Calculated properties

Task: estimate the r2SCAN result for a neutral C monovacancy in GaCo2CrC (#123) (30-atom cell).
Answer: N(E) within ~0.4 eV of E_F 0.565 states/eV per atom, DOS spin polarization near E_F -30.03 %, cell spin magnetic moment 24.44 Bohr magnetons and highest spin moment of any atom 2.265 Bohr magnetons

Task: estimate the HSE06 result for the (010) Pb3TeO4I2 surface (#38) (11.4 Å film).
Answer: calculated band gap 2.97 eV

Task: estimate the r2SCAN result for Cu2CoTi2 (#139).
Answer: volume 13.1 Å³ per atom

Q: What does Stillinger-Weber (force field) give for CdHg2SSe2 (Cmc21)?
A: The volume is 27.0 Å³ per atom.

Q: What does PBEsol give for an Ag dopant on an Al site in D03-ordered AlFe3 (25% Ag)?
A: The lattice parameter along the a axis is 5.715 Å, the average distance from the impurity site to the 8 nearest atoms is 2.536 Å and the relative change in volume per atom is 2.846 %.

Q: What does WC give for the (110) Fe2MnF8 surface (#121) (10.0 Å film) (remark: not the ground state; doubtful: it includes the strain energy of another functional's geometry)?
A: The surface energy σ is 0.48 J m-2.

Q: What does HSE06 give for a Te dopant on a Ge site in rutile GeO2 (#136) (1 in 8) (remark: doubtful: it includes the strain energy of another functional's geometry)?
A: The substitutional energy is 4.93 eV.

Task: estimate the r2SCAN result for a Zn dopant on a Ga site in Ga2HgPo4 (#121) (1 in 10).
Answer: lattice parameter along the a axis 6.139 Å, lattice parameter c 13.03 Å, average distance from the impurity site to the 4 nearest atoms 2.756 Å and relative change in volume per atom -0.509 %